DFT results

optB88-vdW//rev-vdW-DF2 run on reaction cyclo[C(CH(CH3)2)CHCHC(CH3)(O)CHCH]* → cymene* + O* on Ru(10-15), cymene: p-cymene (remark: the same calculation in rev-vdW-DF2 missed its lab check) finished: transition-state energy relative to the adsorbed reactant = 0.12 eV